First-principles data

At the r2SCAN+rVV10 level, Ag2Cu2Cl7 (C2/m) shows an enthalpy of formation of -0.6 eV per atom.
According to r2SCAN, AgHg2GaF8 (C2/m) has an enthalpy of formation of -1.9 eV per atom.
According to r2SCAN, In5S8 (F-43m) has an enthalpy of formation of -0.6 eV per atom.
At the r2SCAN level, V2Rh3Pd (Cmmm) shows an enthalpy of formation of -0.4 eV per atom.
At the r2SCAN level, DyNiBi (F-43m) shows an enthalpy of formation of -0.8 eV per atom.
At the r2SCAN+rVV10 level, C7H6N6O2 (P-1) shows an enthalpy of formation of 0.0 eV per atom.
According to r2SCAN, pyrochlore lead antimonate has an enthalpy of formation of -1.4 eV per atom.
At the r2SCAN+rVV10 level, CuTiPS5 (P-1) shows an enthalpy of formation of -0.8 eV per atom.
According to r2SCAN, Pd4Au4Sn (I4/mmm) has an enthalpy of formation of -0.2 eV per atom.
According to r2SCAN, Mo3Mn8Ru (P3m1) has an enthalpy of formation of 0.1 eV per atom.
According to r2SCAN, Sr2AgAu3Ga4 (P-4m2) has an enthalpy of formation of -0.6 eV per atom.
According to r2SCAN, Pd3Cu2Au3 (Immm) has an enthalpy of formation of -0.1 eV per atom.
According to r2SCAN+rVV10, K2AgPbBr6 (P21/c) has an enthalpy of formation of -1.2 eV per atom.
According to r2SCAN, SrNpVO6 (P312) has an enthalpy of formation of -3.0 eV per atom.
According to r2SCAN+rVV10, Ti3VTe8 (R-3m) has an enthalpy of formation of -0.7 eV per atom.
At the r2SCAN+U level, MgVAs2O7 (P21/c) shows an enthalpy of formation of -2.0 eV per atom.
According to r2SCAN, Pd2ZrSi (Cmcm) has an enthalpy of formation of -0.9 eV per atom.
At the r2SCAN level, TiCoIrPt (Pmmm) shows an enthalpy of formation of -0.7 eV per atom.
According to r2SCAN, PrTa3O9 (P21/m) has an enthalpy of formation of -3.3 eV per atom.
At the r2SCAN level, PbP2O6 (P21/c) shows an enthalpy of formation of -2.2 eV per atom.
According to r2SCAN, Ti4ZnGa3 (Fmmm) has an enthalpy of formation of -0.5 eV per atom.
According to r2SCAN, CeCr2Si2C (P4/mmm) has an enthalpy of formation of -0.4 eV per atom.
According to r2SCAN, Mn2Pd5Si (Pbam) has an enthalpy of formation of -0.6 eV per atom.
At the r2SCAN+rVV10 level, Rb2HgPtBr6 (Fm-3m) shows an enthalpy of formation of -1.0 eV per atom.